Calculated properties

[PBEsol] La₃YO₆ in P3m1, (112̄0) slab, film thickness 3.8 Å: average distance from each atom to its closest neighbor = 2.194 Å, slab thickness between the outermost nuclei = 2.307 Å, smallest interatomic separation = 2.117 Å
[PBE] SnSi₃Ge₄ in R3m (remark: doubtful): D(E) averaged from about 0.4 eV below to about 0.4 eV above EF = 0.080 states/eV per atom